compound; system; functional; remark; distance from the projectile to its nearest atom (at 37.7 fs) [Å]; distance from the projectile to its nearest atom (at 53.5 fs) [Å]; distance from the projectile to its nearest atom (at 95.8 fs) [Å]; distance from the projectile to its nearest atom (at 170 fs) [Å]; distance from the projectile to its nearest atom (at 207.2 fs) [Å]; distance from the projectile to its nearest atom (at 265.7 fs) [Å]
amorphous SiO2 with 1.4 free OH per nm²; one impact of a neutral 25 eV Cl atom, incident along the normal, on a line that passes 0.34 Å from O 0.6 Å below the top and 1.46 Å from Si 1.2 Å below the top, slab at 0 K, depths below the host's highest atom, negative above it; r2SCAN molecular dynamics; "one trajectory, not a mean; a learned potential made the glass"; 1.88; 2.14; 2.03; 2.02; 2.02; 1.97